Computed values

crystal	space group	functional	result
monoclinic HfMgNa$_{2}$Te$_{4}$	P2/m	the study of doping limits (r2SCAN, against HSE06's band edges)	p-type doping limit above the VBM 0.23 eV; upper limit of the Fermi level under n-type doping, measured down from the CBM -0.37 eV
ZnAu2O4	Fddd	the study of doping limits (r2SCAN, against HSE06's band edges)	p-type doping limit above the VBM 1.00 eV; upper limit of the Fermi level under n-type doping, measured down from the CBM 0.37 eV; lesser of the p-type doping limit above E$_{V}$ and the n-type doping limit below E$_{C}$ 0.37 eV
cubic Cd$_{2}$Sb$_{2}$O$_{7}$ (cadmium pyroantimonate)	Fd-3m	the study of doping limits (r2SCAN, against HSE06's band edges)	p-type doping limit above the VBM 1.00 eV; upper limit of the Fermi level under n-type doping, measured down from the CBM -1.58 eV
cubic Al$_{2}$Ga$_{8}$Mg$_{3}$P$_{16}$Sn$_{3}$	P23	the study of doping limits (r2SCAN, against HSE06's band edges)	p-type doping limit above the VBM 0.88 eV; upper limit of the Fermi level under n-type doping, measured down from the CBM 0.86 eV; lesser of the p-type doping limit above E$_{V}$ and the n-type doping limit below E$_{C}$ 0.86 eV
Ga2Ge2S5	Pna21	the study of doping limits (r2SCAN, against HSE06's band edges)	p-type doping limit above the VBM 0.76 eV; upper limit of the Fermi level under n-type doping, measured down from the CBM 1.16 eV; lesser of the p-type doping limit above E$_{V}$ and the n-type doping limit below E$_{C}$ 0.76 eV
monoclinic Sn$_{3}$Te$_{6}$Y$_{2}$	C2/m	the study of doping limits (r2SCAN+rVV10, against HSE06's band edges)	p-type doping limit above the VBM -0.27 eV; upper limit of the Fermi level under n-type doping, measured down from the CBM 1.23 eV; lesser of the p-type doping limit above E$_{V}$ and the n-type doping limit below E$_{C}$ -0.27 eV
orthorhombic InLaS$_{4}$Sr	Pnma	the study of doping limits (r2SCAN+rVV10, against HSE06's band edges)	p-type doping limit above the VBM 1.33 eV; upper limit of the Fermi level under n-type doping, measured down from the CBM 0.66 eV; lesser of the p-type doping limit above E$_{V}$ and the n-type doping limit below E$_{C}$ 0.66 eV
trigonal Si$_{5}$C$_{5}$H$_{2}$	P3m1	the study of doping limits (r2SCAN+rVV10, against HSE06's band edges)	p-type doping limit above the VBM -0.07 eV
trigonal Ga$_{8}$Sb$_{3}$Se$_{8}$	P-3	the study of doping limits (r2SCAN+rVV10, against HSE06's band edges)	p-type doping limit above the VBM -1.29 eV
cubic HgIn$_{2}$Se$_{4}$ (mercury indium selenide)	Fd-3m	the study of doping limits (r2SCAN+rVV10, against HSE06's band edges)	p-type doping limit above the VBM 0.78 eV; upper limit of the Fermi level under n-type doping, measured down from the CBM -1.12 eV
NiAs-type magnesium selenide	-	the study of doping limits (r2SCAN, against HSE06's band edges)	p-type doping limit above the VBM -0.18 eV; upper limit of the Fermi level under n-type doping, measured down from the CBM 0.43 eV; larger of the doping-limit offsets E$_{C}$ − E$_{lim}$(n) and E$_{lim}$(p) − E$_{V}$ 0.43 eV
orthorhombic La$_{2}$SeTe$_{4}$Zr	Pnma	the study of doping limits (r2SCAN+rVV10, against HSE06's band edges)	p-type doping limit above the VBM -0.27 eV; upper limit of the Fermi level under n-type doping, measured down from the CBM 0.02 eV
Mg31SnO32	Pm-3m	the study of doping limits (r2SCAN, against HSE06's band edges)	p-type doping limit above the VBM -0.44 eV; upper limit of the Fermi level under n-type doping, measured down from the CBM 4.34 eV
B2AsP	Pmc21	the study of doping limits (r2SCAN+rVV10, against HSE06's band edges)	p-type doping limit above the VBM -1.31 eV; upper limit of the Fermi level under n-type doping, measured down from the CBM -0.34 eV
rhombohedral Al$_{2}$SSeSrTe$_{2}$	R3m	the study of doping limits (r2SCAN+rVV10, against HSE06's band edges)	p-type doping limit above the VBM 0.88 eV
triclinic CeHf$_{3}$O$_{8}$	P1	the study of doping limits (r2SCAN, against HSE06's band edges)	p-type doping limit above the VBM 1.48 eV